DFT results

| formula | system | functional | Ti 3d weight in the hole orbital created by vertical ionization [%] | Ti 4s weight in the hole orbital created by vertical ionization [%] | contribution from outside the free atoms' occupied shells to the orbital emptied by vertical ionisation [%] | hole-orbital RMS radius (vertical ionisation) [Å] |
|---|---|---|---|---|---|---|
| gaseous TiCl2(OH) | name: dichloro(hydroxo)titanium | ωB97M-V//ωB97X-D3(BJ) | 79 | 12 | 7 | 1.1 |